Relaxed structures from a DFT study of these cases:
- tris(acetylacetonato)ruthenium adsorbed on a full inhibitor layer of (dimethylamino)trimethylsilane (bound by SiMe3(NMe2) → SiC5H14N* + ½ H2; 1.9 per nm²) on bare Ru(0001)
- the reaction Ru(acac)3 → C15H20O6Ru* + H* (by C-H scission; Ru(acac)3 = tris(acetylacetonato)ruthenium) at a full inhibitor layer of (dimethylamino)trimethylsilane (bound by SiMe3(NMe2) → SiC5H14N* + ½ H2; 1.9 per nm²) on bare Ru(0001)
- the reaction Ru(acac)3 → Ru(acac)2* + acac* (Ru(acac)3 = tris(acetylacetonato)ruthenium) at a full inhibitor layer of (dimethylamino)trimethylsilane (bound by SiMe3(NMe2) → SiC5H14N* + ½ H2; 1.9 per nm²) on bare Ru(0001)
- the reaction [C5H14NSi]* + Ru(acac)3 → acac* + [C5H14NSi]Ru(acac)2* (Ru(acac)3 = tris(acetylacetonato)ruthenium) at a full inhibitor layer of (dimethylamino)trimethylsilane (bound by SiMe3(NMe2) → SiC5H14N* + ½ H2; 1.9 per nm²) on bare Ru(0001)
- tris(acetylacetonato)ruthenium adsorbed on a full inhibitor layer of (dimethylamino)trimethylsilane (bound by SiMe3(NMe2) → SiC5H14N* + ½ H2; 1.9 per nm²), less one molecule per cell, on bare Ru(0001)
- the reaction Ru(acac)3 → Ru(acac)2* + acac* (Ru(acac)3 = tris(acetylacetonato)ruthenium) at a full inhibitor layer of (dimethylamino)trimethylsilane (bound by SiMe3(NMe2) → SiC5H14N* + ½ H2; 1.9 per nm²), less one molecule per cell, on bare Ru(0001)

They can include metastable forms and reference structures, such as a clean host or a free molecule. Learned potentials proposed many of the starting structures, and made any amorphous part.

A slab (C30H63N3O6Ru101Si3, net moment 0.9 μB), relaxed in r2SCAN+rVV10 with the first 50 atoms held:
206
Lattice="13.485 0 0 -6.7425 11.6784 0 0 0 32.5" pbc="T T F"
Ru 0 1.557 6
Ru 2.697 1.557 6
Ru 5.394 1.557 6
Ru 8.091 1.557 6
Ru 10.788 1.557 6
Ru -1.349 3.893 6
Ru 1.348 3.893 6
Ru 4.045 3.893 6
Ru 6.742 3.893 6
Ru 9.439 3.893 6
Ru -2.697 6.229 6
Ru 0 6.229 6
Ru 2.697 6.229 6
Ru 5.394 6.229 6
Ru 8.091 6.229 6
Ru -4.046 8.564 6
Ru -1.349 8.564 6
Ru 1.348 8.564 6
Ru 4.045 8.564 6
Ru 6.742 8.564 6
Ru -5.394 10.9 6
Ru -2.697 10.9 6
Ru 0 10.9 6
Ru 2.697 10.9 6
Ru 5.394 10.9 6
Ru 1.348 0.779 8.126
Ru 4.045 0.779 8.126
Ru 6.742 0.779 8.126
Ru 9.439 0.779 8.126
Ru 12.136 0.779 8.126
Ru 0 3.114 8.126
Ru 2.697 3.114 8.126
Ru 5.394 3.114 8.126
Ru 8.091 3.114 8.126
Ru 10.788 3.114 8.126
Ru -1.349 5.45 8.126
Ru 1.348 5.45 8.126
Ru 4.045 5.45 8.126
Ru 6.742 5.45 8.126
Ru 9.439 5.45 8.126
Ru -2.697 7.786 8.126
Ru 0 7.786 8.126
Ru 2.697 7.786 8.126
Ru 5.394 7.786 8.126
Ru 8.091 7.786 8.126
Ru -4.046 10.121 8.126
Ru -1.349 10.121 8.126
Ru 1.348 10.121 8.126
Ru 4.045 10.121 8.126
Ru 6.742 10.121 8.126
Ru 2.693 1.556 10.236
Ru 8.093 1.554 10.244
Ru 10.791 1.553 10.244
Ru 1.346 3.887 10.243
Ru 4.044 3.893 10.243
Ru 6.735 3.899 10.241
Ru -2.7 6.226 10.249
Ru 8.069 6.232 10.247
Ru -4.051 8.555 10.244
Ru -5.397 10.916 10.223
Ru -2.678 10.903 10.244
Ru 0.014 10.894 10.248
Ru 0.01 1.559 10.265
Ru 5.4 1.557 10.256
Ru -1.346 3.901 10.266
Ru 9.448 3.903 10.255
Ru -0.013 6.22 10.264
Ru 2.698 6.225 10.262
Ru 5.399 6.225 10.258
Ru -1.335 8.574 10.255
Ru 1.352 8.567 10.258
Ru 4.039 8.564 10.253
Ru 6.743 8.567 10.254
Ru 2.701 10.892 10.253
Ru 5.398 10.899 10.267
Ru 4.073 0.8 12.284
Ru 6.723 0.795 12.281
Ru 9.471 0.807 12.271
Ru 12.114 0.782 12.3
Ru 0.001 3.098 12.329
Ru 2.706 3.099 12.285
Ru 5.373 3.089 12.278
Ru 8.089 3.086 12.282
Ru 10.754 3.067 12.312
Ru 4.01 5.44 12.286
Ru 9.43 5.439 12.286
Ru 1.388 5.453 12.292
Ru -2.66 7.788 12.281
Ru 0.004 7.767 12.296
Ru 2.701 7.766 12.286
Ru 5.377 7.794 12.312
Ru 8.125 7.75 12.347
Ru -4.034 10.121 12.263
Ru -1.316 10.094 12.348
Ru 4.061 10.127 12.29
Ru 6.765 10.139 12.32
Ru 1.38 0.758 12.366
Ru 6.731 5.407 12.374
Ru 1.387 10.149 12.393
Ru -1.301 5.401 12.451
H 10.691 4.651 13.323
C -5.242 10.995 13.974
H -4.343 10.277 14.128
H 4.783 7.815 14.295
H 7.345 10.348 14.254
H -0.203 3.565 14.42
C -0.543 4.633 14.389
C -1.326 9.48 14.417
C 8.441 7.538 14.472
H 6.849 0.451 14.647
H 8.582 0.899 14.57
H 7.664 3.323 14.566
N 6.678 5.203 14.621
H 0.331 5.252 14.635
H -1.933 8.571 14.553
H 12.573 0.373 14.67
H 5.285 3.611 14.683
H 9.311 6.904 14.7
N 1.468 10.488 14.667
H 4.554 5.23 14.768
H 1.522 7.262 14.762
H 3.517 10.98 14.754
H 4.196 0.699 14.868
H 8.741 4.71 14.875
H -4.811 8.519 14.901
H 3.159 9.251 14.945
H -1.925 10.28 14.877
C 7.859 0.2 15.014
H 3.363 2.222 15.145
C 7.753 4.299 15.084
C 5.408 4.625 15.094
C 5.406 7.864 15.217
C 2.825 10.253 15.2
Si 6.971 6.849 15.327
H -1.478 6.904 15.303
H 5.639 8.92 15.383
Si 0.248 9.361 15.403
Si 1.82 0.323 15.532
C 3.47 1.202 15.524
C -1.537 4.793 15.49
C 12.684 0.897 15.634
N 0.538 1.456 15.731
H 11.934 1.685 15.675
C 1.126 7.731 15.67
C -1.867 6.106 15.915
O -2.035 3.752 16.036
H 4.713 7.542 16.004
H 7.882 0.35 16.101
H 7.676 4.108 16.157
H 5.395 4.543 16.191
H 0.463 7.019 16.165
H 1.967 7.912 16.347
H 2.854 10.387 16.293
H 12.46 0.166 16.431
H 3.904 1.237 16.529
H -2.552 8.571 16.546
H 0.087 3.23 16.767
C 0.728 2.361 16.858
H 1.764 2.708 16.877
C -2.673 6.459 16.982
H -5.733 10.103 16.969
H -3.976 10.257 17.045
C -4.908 10.822 16.998
H 6.572 2.078 17.146
C 7.158 6.608 17.184
C -0.069 9.98 17.156
H -0.757 10.828 17.186
C -2.989 7.89 17.271
H -4.071 8.022 17.278
H 8.053 6.066 17.491
H 6.286 6.088 17.595
O 8.927 3.125 17.651
H 7.183 7.592 17.664
H -0.515 9.171 17.739
H 0.856 10.271 17.661
H 0.496 1.895 17.828
O -3.229 5.651 17.824
H -4.993 11.39 17.93
Ru 10.808 3.767 18
C 6.96 1.965 18.162
C 8.461 2.056 18.155
H 4.839 10.77 18.216
H -2.635 8.143 18.275
O 11.426 1.883 18.371
O -0.852 4.471 18.396
H 6.604 1.025 18.578
C 10.627 0.939 18.695
C 9.23 0.998 18.663
H 6.564 2.795 18.751
H 8.694 0.133 19.029
H 0.963 6.279 18.954
C 4.554 11.337 19.109
H 1.605 4.67 19.239
C -0.494 4.852 19.56
C 0.899 5.413 19.618
H 3.897 10.711 19.71
H 5.47 11.557 19.656
O 10.18 3.853 19.889
H 1.187 5.708 20.625
C -1.273 4.792 20.721
C 10.897 4.322 20.834
H -0.812 5.155 21.63
H 9.373 5.08 22.106
C 10.203 4.373 22.165
H 9.775 3.396 22.393
H -2.614 4.675 22.969

A slab (C30H63N3O6Ru101Si3, net moment 0.9 μB), relaxed in r2SCAN+rVV10 with the first 50 atoms held:
206
Lattice="13.485 0 0 -6.7425 11.6784 0 0 0 32.5" pbc="T T F"
Ru 0 1.557 6
Ru 2.697 1.557 6
Ru 5.394 1.557 6
Ru 8.091 1.557 6
Ru 10.788 1.557 6
Ru -1.349 3.893 6
Ru 1.348 3.893 6
Ru 4.045 3.893 6
Ru 6.742 3.893 6
Ru 9.439 3.893 6
Ru -2.697 6.229 6
Ru 0 6.229 6
Ru 2.697 6.229 6
Ru 5.394 6.229 6
Ru 8.091 6.229 6
Ru -4.046 8.564 6
Ru -1.349 8.564 6
Ru 1.348 8.564 6
Ru 4.045 8.564 6
Ru 6.742 8.564 6
Ru -5.394 10.9 6
Ru -2.697 10.9 6
Ru 0 10.9 6
Ru 2.697 10.9 6
Ru 5.394 10.9 6
Ru 1.348 0.779 8.126
Ru 4.045 0.779 8.126
Ru 6.742 0.779 8.126
Ru 9.439 0.779 8.126
Ru 12.136 0.779 8.126
Ru 0 3.114 8.126
Ru 2.697 3.114 8.126
Ru 5.394 3.114 8.126
Ru 8.091 3.114 8.126
Ru 10.788 3.114 8.126
Ru -1.349 5.45 8.126
Ru 1.348 5.45 8.126
Ru 4.045 5.45 8.126
Ru 6.742 5.45 8.126
Ru 9.439 5.45 8.126
Ru -2.697 7.786 8.126
Ru 0 7.786 8.126
Ru 2.697 7.786 8.126
Ru 5.394 7.786 8.126
Ru 8.091 7.786 8.126
Ru -4.046 10.121 8.126
Ru -1.349 10.121 8.126
Ru 1.348 10.121 8.126
Ru 4.045 10.121 8.126
Ru 6.742 10.121 8.126
Ru 0.004 1.553 10.246
Ru 2.694 1.552 10.239
Ru 5.394 1.557 10.249
Ru -1.358 3.888 10.239
Ru 1.346 3.895 10.243
Ru 4.046 3.893 10.242
Ru 6.735 3.899 10.245
Ru -1.329 8.558 10.229
Ru 6.735 8.575 10.241
Ru -5.394 10.913 10.215
Ru -2.693 10.906 10.244
Ru 8.098 1.557 10.256
Ru 10.781 1.564 10.258
Ru 9.442 3.894 10.288
Ru -2.692 6.226 10.258
Ru 0.004 6.231 10.252
Ru 2.693 6.223 10.254
Ru 5.395 6.227 10.258
Ru 8.065 6.232 10.266
Ru -4.055 8.557 10.251
Ru 1.351 8.563 10.259
Ru 4.036 8.566 10.252
Ru 0.012 10.898 10.253
Ru 2.7 10.898 10.252
Ru 5.394 10.9 10.263
Ru 4.074 0.801 12.287
Ru 6.718 0.792 12.287
Ru 9.468 0.79 12.307
Ru 12.131 0.77 12.303
Ru 0.054 3.089 12.278
Ru 2.695 3.102 12.284
Ru 5.372 3.07 12.272
Ru 8.07 3.088 12.308
Ru -1.35 5.41 12.327
Ru 1.367 5.448 12.284
Ru 3.997 5.443 12.284
Ru 9.401 5.493 12.306
Ru 8.103 7.744 12.329
Ru -2.667 7.808 12.277
Ru -0.01 7.812 12.35
Ru 2.701 7.763 12.287
Ru 5.373 7.8 12.303
Ru -4.043 10.121 12.285
Ru -1.347 10.112 12.298
Ru 4.064 10.129 12.284
Ru 6.753 10.143 12.319
Ru 1.378 0.756 12.374
Ru 10.801 3.164 12.421
Ru 6.688 5.397 12.382
Ru 1.392 10.152 12.38
H 9.47 2.323 13.393
C -5.285 10.972 13.966
C -0.978 8.677 14.099
H -4.41 10.197 14.11
H -1.072 4.958 14.187
H -1.361 9.764 14.199
H 7.263 10.335 14.195
C -1.844 4.112 14.251
C 8.605 7.128 14.324
H 4.956 7.936 14.343
H -1.238 3.198 14.359
H 9.206 6.189 14.434
H -1.809 8.098 14.543
H 12.517 1.025 14.594
H 0.931 2.964 14.618
N 6.501 5.176 14.645
H 7.071 3.142 14.694
H 4.842 3.867 14.747
H 4.409 5.589 14.676
H 2.359 7.195 14.706
N 1.397 10.278 14.671
H 8.059 0.708 14.751
H -4.245 7.889 14.798
H -0.277 11.599 14.769
H 8.413 4.275 14.942
H 3.33 9.427 14.86
H 3.283 11.201 14.908
H 3.793 1.393 15.049
C 5.128 4.869 15.09
C 0.752 11.531 15.137
C 7.364 4.091 15.168
C 5.629 7.963 15.229
C 2.769 10.287 15.226
Si 7.065 6.767 15.292
Si 0.487 8.819 15.253
H 5.966 8.997 15.326
H -2.047 6.388 15.55
C 1.633 7.367 15.509
C 10.997 4.306 15.564
H 1.03 6.454 15.575
Si 1.753 0.08 15.665
C 12.734 1.014 15.701
C 0.961 2.727 15.708
C 3.502 0.691 15.839
H -2.546 11.524 15.802
N 0.624 1.349 15.982
H 1.978 2.95 16.04
H 12.497 0.006 16.054
O 10.49 3.277 16.128
H 4.961 7.744 16.071
H 12.045 1.712 16.17
H 0.264 3.394 16.223
H 5.052 4.891 16.188
C -2.444 5.591 16.164
H 0.753 11.591 16.232
H 7.26 3.985 16.252
H 2.747 10.269 16.325
H 2.173 7.489 16.455
H -4.715 9.503 16.672
H 3.625 1.181 16.81
C -5.266 10.409 16.939
C -0.07 9.217 17.006
H 7.166 10.137 17.037
C 7.283 6.546 17.143
H -2.65 8.05 17.053
H -0.911 9.911 17.072
H 5.905 1.884 17.217
C -2.898 5.936 17.428
H 8.072 5.863 17.451
H -0.354 8.288 17.505
H 6.347 6.18 17.577
H 7.473 7.522 17.599
H 0.764 9.643 17.572
C -2.898 7.37 17.866
H -4.919 10.735 17.923
O 8.295 2.921 18.03
O 10.587 1.163 18.201
Ru 10.292 3.146 18.157
O -1.203 3.313 18.221
H 4.165 10.319 18.222
C 6.201 1.905 18.271
O 10.131 5.125 18.319
H -3.88 7.623 18.267
C 7.699 1.847 18.355
H 1.23 2.352 18.499
C 9.684 0.35 18.602
H 1.252 4.106 18.598
C 8.322 0.635 18.706
H 5.842 2.845 18.692
H -2.181 7.507 18.679
H 5.726 1.064 18.773
C 3.457 10.667 18.976
H 0.929 11.507 19.017
C 0.95 3.201 19.13
H 2.659 9.937 19.104
C -0.541 3.188 19.306
H 4.01 10.748 19.916
O 10.058 3.023 20.133
H 1.478 3.144 20.079
C -1.084 3.034 20.588
C 11.047 2.978 20.938
H -0.376 2.963 21.402
C 10.657 2.855 22.384
H 9.995 1.996 22.507
H 10.091 3.74 22.682
H 11.52 2.747 23.038

A slab (C15H42N3Ru100Si3), relaxed in r2SCAN+rVV10 with the first 50 atoms held:
163
Lattice="13.485 0 0 -6.7425 11.6784 0 0 0 25" pbc="T T F"
Ru 0 1.557 6
Ru 2.697 1.557 6
Ru 5.394 1.557 6
Ru 8.091 1.557 6
Ru 10.788 1.557 6
Ru -1.349 3.893 6
Ru 1.348 3.893 6
Ru 4.045 3.893 6
Ru 6.742 3.893 6
Ru 9.439 3.893 6
Ru -2.697 6.229 6
Ru 0 6.229 6
Ru 2.697 6.229 6
Ru 5.394 6.229 6
Ru 8.091 6.229 6
Ru -4.046 8.564 6
Ru -1.349 8.564 6
Ru 1.348 8.564 6
Ru 4.045 8.564 6
Ru 6.742 8.564 6
Ru -5.394 10.9 6
Ru -2.697 10.9 6
Ru 0 10.9 6
Ru 2.697 10.9 6
Ru 5.394 10.9 6
Ru 1.348 0.779 8.126
Ru 4.045 0.779 8.126
Ru 6.742 0.779 8.126
Ru 9.439 0.779 8.126
Ru 12.136 0.779 8.126
Ru 0 3.114 8.126
Ru 2.697 3.114 8.126
Ru 5.394 3.114 8.126
Ru 8.091 3.114 8.126
Ru 10.788 3.114 8.126
Ru -1.349 5.45 8.126
Ru 1.348 5.45 8.126
Ru 4.045 5.45 8.126
Ru 6.742 5.45 8.126
Ru 9.439 5.45 8.126
Ru -2.697 7.786 8.126
Ru 0 7.786 8.126
Ru 2.697 7.786 8.126
Ru 5.394 7.786 8.126
Ru 8.091 7.786 8.126
Ru -4.046 10.121 8.126
Ru -1.349 10.121 8.126
Ru 1.348 10.121 8.126
Ru 4.045 10.121 8.126
Ru 6.742 10.121 8.126
Ru 0.005 1.557 10.248
Ru 2.69 1.558 10.24
Ru 5.398 1.557 10.249
Ru 4.044 3.893 10.24
Ru 0.006 6.227 10.245
Ru -1.329 8.56 10.226
Ru 6.736 8.571 10.238
Ru -5.395 10.915 10.222
Ru 8.094 1.554 10.253
Ru 10.786 1.562 10.256
Ru -1.35 3.893 10.25
Ru 1.348 3.893 10.251
Ru 6.741 3.901 10.25
Ru 9.444 3.895 10.265
Ru -2.688 6.223 10.253
Ru 2.696 6.224 10.254
Ru 5.404 6.228 10.263
Ru 8.071 6.23 10.261
Ru -4.056 8.562 10.257
Ru 1.354 8.563 10.255
Ru 4.041 8.561 10.251
Ru -2.696 10.904 10.251
Ru 0.015 10.898 10.262
Ru 2.696 10.899 10.257
Ru 5.393 10.901 10.268
Ru 4.079 0.802 12.287
Ru 6.724 0.799 12.289
Ru 9.465 0.803 12.294
Ru 12.099 0.789 12.301
Ru 0.007 3.124 12.319
Ru 2.696 3.11 12.29
Ru 5.366 3.079 12.275
Ru 8.11 3.08 12.289
Ru 10.789 3.117 12.306
Ru -1.331 5.413 12.295
Ru 1.348 5.447 12.296
Ru 4.015 5.449 12.291
Ru 9.452 5.471 12.321
Ru 8.121 7.729 12.335
Ru -2.657 7.802 12.276
Ru -0.006 7.799 12.348
Ru 2.722 7.753 12.289
Ru 5.377 7.8 12.298
Ru -4.06 10.141 12.305
Ru -1.346 10.121 12.306
Ru 4.066 10.113 12.291
Ru 6.752 10.131 12.326
Ru 1.361 0.772 12.367
Ru 6.7 5.396 12.403
Ru 1.398 10.128 12.394
C -5.349 11.048 13.994
C -1.036 8.652 14.06
C 8.858 6.962 14.205
H -1.411 9.744 14.186
H -4.45 10.329 14.18
H 7.218 10.391 14.222
H 9.412 5.963 14.276
H -0.177 2.934 14.487
H -1.859 8.061 14.504
H 11.963 0.826 14.744
H 7.029 3.051 14.654
N 6.658 5.131 14.712
H -3.919 7.657 14.676
H 5.387 7.997 14.672
N 1.428 10.127 14.727
H 8.328 0.55 14.812
H 4.889 3.991 14.875
H 8.488 4.045 14.85
H 4.628 5.743 14.871
H 2.084 6.964 14.857
H 3.228 9.017 14.912
H 3.43 10.776 14.864
H -0.078 11.624 14.873
H 3.139 2.187 15.048
C 7.439 3.949 15.14
C 5.286 4.947 15.231
C 2.802 9.962 15.248
C 0.944 11.437 15.218
Si 7.419 6.647 15.329
Si 0.366 8.759 15.285
H 3.968 0.691 15.43
C 0.166 2.774 15.547
C 6.078 7.929 15.526
Si 1.542 0.353 15.618
H 1.152 3.227 15.64
C 1.358 7.219 15.635
H 6.525 8.917 15.644
C 3.124 1.328 15.722
H 0.662 6.375 15.694
C 12.345 0.794 15.791
N 0.174 1.384 15.903
H 5.609 11.426 16.107
H -0.553 3.33 16.163
H 7.378 3.81 16.227
H 5.278 4.938 16.332
H 2.816 10 16.348
H 0.973 11.485 16.314
H 11.617 1.339 16.405
H 5.485 7.714 16.422
H 1.874 7.306 16.597
H 3.294 1.669 16.749
H -4.407 9.992 16.796
C -0.377 9.247 16.945
H -1.067 10.091 16.869
C -5.162 10.759 17.002
H 8.923 5.659 17.08
C 8.063 6.332 17.07
H 7.369 10.249 17.146
H -0.943 8.393 17.329
H 8.386 7.286 17.498
H 7.3 5.924 17.739
H 0.382 9.493 17.693
H -4.901 11.24 17.948

A slab (C25H49N2O6Ru101Si2), relaxed in r2SCAN+rVV10 with the first 50 atoms held:
185
Lattice="13.485 0 0 -6.7425 11.6784 0 0 0 30" pbc="T T F"
Ru 0 1.557 6
Ru 2.697 1.557 6
Ru 5.394 1.557 6
Ru 8.091 1.557 6
Ru 10.788 1.557 6
Ru -1.349 3.893 6
Ru 1.348 3.893 6
Ru 4.045 3.893 6
Ru 6.742 3.893 6
Ru 9.439 3.893 6
Ru -2.697 6.229 6
Ru 0 6.229 6
Ru 2.697 6.229 6
Ru 5.394 6.229 6
Ru 8.091 6.229 6
Ru -4.046 8.564 6
Ru -1.349 8.564 6
Ru 1.348 8.564 6
Ru 4.045 8.564 6
Ru 6.742 8.564 6
Ru -5.394 10.9 6
Ru -2.697 10.9 6
Ru 0 10.9 6
Ru 2.697 10.9 6
Ru 5.394 10.9 6
Ru 1.348 0.779 8.126
Ru 4.045 0.779 8.126
Ru 6.742 0.779 8.126
Ru 9.439 0.779 8.126
Ru 12.136 0.779 8.126
Ru 0 3.114 8.126
Ru 2.697 3.114 8.126
Ru 5.394 3.114 8.126
Ru 8.091 3.114 8.126
Ru 10.788 3.114 8.126
Ru -1.349 5.45 8.126
Ru 1.348 5.45 8.126
Ru 4.045 5.45 8.126
Ru 6.742 5.45 8.126
Ru 9.439 5.45 8.126
Ru -2.697 7.786 8.126
Ru 0 7.786 8.126
Ru 2.697 7.786 8.126
Ru 5.394 7.786 8.126
Ru 8.091 7.786 8.126
Ru -4.046 10.121 8.126
Ru -1.349 10.121 8.126
Ru 1.348 10.121 8.126
Ru 4.045 10.121 8.126
Ru 6.742 10.121 8.126
Ru 0.002 1.57 10.234
Ru 2.692 1.567 10.248
Ru 8.094 1.559 10.233
Ru 10.772 1.553 10.247
Ru -1.337 3.894 10.248
Ru 0.008 6.22 10.248
Ru 2.691 6.232 10.231
Ru 8.095 6.244 10.248
Ru -1.35 8.557 10.216
Ru -5.395 10.911 10.242
Ru -2.695 10.889 10.247
Ru 0.01 10.887 10.248
Ru 5.391 10.892 10.245
Ru 5.397 1.57 10.256
Ru 1.343 3.894 10.27
Ru 4.048 3.908 10.273
Ru 6.746 3.879 10.266
Ru 9.422 3.879 10.268
Ru -2.686 6.238 10.25
Ru 5.368 6.239 10.255
Ru 6.74 8.547 10.295
Ru -4.042 8.562 10.263
Ru 1.344 8.578 10.263
Ru 4.046 8.563 10.256
Ru 2.694 10.892 10.255
Ru 1.334 0.739 12.302
Ru 4.049 0.751 12.271
Ru 6.732 0.777 12.28
Ru 9.465 0.791 12.287
Ru 12.105 0.752 12.259
Ru 2.696 3.134 12.329
Ru 5.406 3.125 12.347
Ru 10.792 3.101 12.265
Ru 6.788 5.426 12.303
Ru -1.326 5.465 12.277
Ru 1.372 5.487 12.29
Ru 9.501 5.464 12.274
Ru -2.658 7.792 12.282
Ru -0.004 7.754 12.288
Ru 2.683 7.767 12.287
Ru -4.051 10.113 12.277
Ru 4.063 10.137 12.281
Ru 6.741 10.136 12.284
Ru -1.358 10.163 12.316
Ru -0.032 3.091 12.388
Ru 8.169 3.153 12.433
Ru 4.024 5.449 12.356
Ru 5.361 7.824 12.396
Ru 8.144 7.82 12.382
Ru 1.375 10.128 12.38
C -1.262 11.337 14.103
H 2.55 3.694 14.248
O 7.341 5.287 14.196
H 6.206 0.519 14.253
C 1.288 0.236 14.374
C 8.163 4.136 14.403
H 9.945 5.459 14.405
O 5.392 3.47 14.486
O 7.999 7.704 14.501
H 4.542 0.025 14.56
H 11.148 2.522 14.556
Ru 5.398 5.56 14.554
H -0.186 7.594 14.55
H 12.101 1.051 14.712
H 3.513 2.224 14.693
N -0.232 2.831 14.681
O 5.396 7.629 14.685
N 1.332 10.227 14.653
H -6.224 11.198 14.681
H -4.487 11.491 14.679
H 2.958 11.563 14.746
H 8.119 0.673 14.849
H 1.818 8.16 14.837
H 3.172 9.283 14.84
H -1.084 4.756 14.88
H -3.627 9.338 14.89
H 5.256 10.177 14.913
C 12.032 2.097 15.046
C 2.674 2.852 14.988
C 9.425 4.705 15.033
H -1.827 8 15.003
H 0.665 4.695 15.124
C -0.785 8.218 15.236
C 2.152 9.138 15.192
Si -0.393 10.055 15.164
C 1.943 11.475 15.158
Si 1.167 1.842 15.259
C 7.573 3.128 15.278
H 10.143 3.925 15.263
C -0.269 4.164 15.315
C 6.24 2.936 15.383
O 3.657 5.625 15.636
C 8.389 7.973 15.663
C 5.011 8.24 15.748
H 3.011 3.436 15.846
C -4.082 9.083 15.854
C 5.44 9.664 15.87
H 8.23 2.667 16.009
H 9.153 5.233 15.954
H 11.87 2.108 16.134
H 6.515 9.701 16.052
H -0.574 7.85 16.249
H 4.926 1.484 16.311
H 2.15 9.153 16.29
H -4.579 9.973 16.25
H 2.013 11.457 16.256
H -0.433 4.082 16.4
C 5.595 2.308 16.572
O 6.241 5.645 16.569
C 3.496 6.471 16.576
H -3.308 8.794 16.567
C 4.201 7.667 16.73
H 4.921 10.183 16.676
C 7.957 7.362 16.869
H 1.43 6.224 17.027
C -0.5 10.551 16.979
C 0.935 1.563 17.11
H 4.995 3.077 17.07
C 7.048 6.347 17.241
H -0.171 11.568 17.178
H 0.134 0.854 17.332
H 6.344 1.957 17.28
H -1.541 10.474 17.31
H 1.863 1.134 17.5
C 2.394 6.134 17.54
H 3.973 8.275 17.595
H 0.086 9.869 17.603
H 0.745 2.481 17.672
H 8.475 7.774 17.728
H 2.489 5.095 17.862
H 2.39 6.79 18.408
C 6.997 6.019 18.722
H 7.167 4.948 18.848
H 5.986 6.226 19.085
H 7.716 6.574 19.321
